Simulation summary

1. atomic H adsorbed on Ni/Si-terminated NiSi(111) precovered with 1.3 iPr-amd per nm², 1.54 nm² cell, iPr-amd: N,N'-diisopropylacetamidinate: r2SCAN+rVV10//rev-vdW-DF2 (remark: the same calculation in rev-vdW-DF2 missed its lab check on clean surfaces) formation energy with H₂(g) as the reference state -0.72 eV